Crystal	Method	Remark	Result
Ir(100): cyclo[CCHCHCH(O)CHCH]* → cyclo[CCCHCH(O)CHCH]* + H*	harmonic transition-state theory on rev-vdW-DF2	this method missed its lab check on barriers	log10 of the forward rate constant in s⁻¹ (200 °C) 8.5; log10 of the forward rate constant in s⁻¹ (300 °C) 9.4; log10 of the forward rate constant in s⁻¹ (400 °C) 10.0; log10 of the backward rate constant in s⁻¹ (300 °C, per site at unit coverages) 7.8
RhCl(PF₃)₂ + Si → Rh(PF₃)₂ + SiCl reaction with all species adsorbed on Rh(211)	harmonic transition-state theory on RPBE//rev-vdW-DF2	a bond is so stretched that an adsorbate may be little more than its pieces; a lower path, on which other bonds change too, may exist; the barrier may be far too high, as the path may not begin at the reactant's lowest pose	log10 of the forward rate constant in s⁻¹ (200 °C, per site at unit coverages) -0.6; log10 of the forward rate constant in s⁻¹ (300 °C, per site at unit coverages) 1.7; log10 of the forward rate constant in s⁻¹ (400 °C, per site at unit coverages) 3.3